Simulation summary

Task: estimate the r2SCAN result for K2AmF7 (space group C2/c).
Answer: spin splitting between the valence band edges 0.24 eV and opposite-spin CBM relative to the overall CBM 1.18 eV

Task: estimate the r2SCAN+U result for K₂CoBr₂F₂ (space group C2/m).
Answer: spin splitting between the valence band edges 0.11 eV and opposite-spin CBM relative to the overall CBM 1.21 eV

Q: What does r2SCAN+U give for MgMnVF₆ (space group P4₂nm)?
A: The spin splitting between the valence band edges is 2.06 eV and the opposite-spin CBM relative to the overall CBM is 0.22 eV.

Q: What does r2SCAN+rVV10 give for Tl₂U₂HfSe₆ (space group C2/m)?
A: The spin splitting between the valence band edges is 1.44 eV and the opposite-spin CBM relative to the overall CBM is 0.30 eV.

Task: estimate the r2SCAN result for KGdTe₂O₈ (space group Cmcm).
Answer: spin splitting between the valence band edges 0.04 eV and opposite-spin CBM relative to the overall CBM 0.08 eV

Task: estimate the r2SCAN+U result for LiTl₂V₃F₁₂ (space group R-3m).
Answer: spin splitting between the valence band edges 3.19 eV and opposite-spin CBM relative to the overall CBM 1.33 eV

Q: What does r2SCAN+U give for KCeTiO₄ (space group P4/nmm)?
A: The spin splitting between the valence band edges is 2.86 eV and the opposite-spin CBM relative to the overall CBM is 0.02 eV.

Task: estimate the r2SCAN+U result for NbV₃(PO₄)₆ (space group P1).
Answer: spin splitting between the valence band edges 1.08 eV and opposite-spin CBM relative to the overall CBM 0.22 eV

Q: What does r2SCAN+U+rVV10 give for MoSe₆ICl₆ (space group P-1)?
A: The spin splitting between the valence band edges is 0.02 eV and the opposite-spin CBM relative to the overall CBM is 0.93 eV.

Q: What does r2SCAN+U give for Li₄UF₈ (space group Pnma)?
A: The spin splitting between the valence band edges is 3.39 eV and the opposite-spin CBM relative to the overall CBM is 0.83 eV.

Task: estimate the r2SCAN+U result for NiFe₅O₈ (space group C2/m).
Answer: spin splitting between the valence band edges 0.99 eV and opposite-spin CBM relative to the overall CBM 0.70 eV

Task: estimate the r2SCAN+rVV10 result for CrGeSe3 (space group R-3).
Answer: spin splitting between the valence band edges 0.10 eV and opposite-spin CBM relative to the overall CBM 0.13 eV